HSE06 on r²SCAN geometries run on amorphous Ga-Zn oxide (Ga:Zn = 2:1), O atom (bonded to 2 Ga and 1 Zn; 2.47 Å from the defect) at an O vacancy with two H 3.4 and 5.8 Å away (charge +2; as one H on metal and a hydroxyl; the missing O was bonded to 2 Ga and 1 Zn; the metals nearest to the vacant site are Ga at 1.7 Å, Ga at 2.0 Å, Zn at 2.2 Å, Ga at 3.3 Å and Zn at 3.4 Å) (remark: such values missed their lab check; a learned potential made the glass; includes a lasting rearrangement of the glass) finished: C_Q (e²qQ/h) of ¹⁷O = 3.98 MHz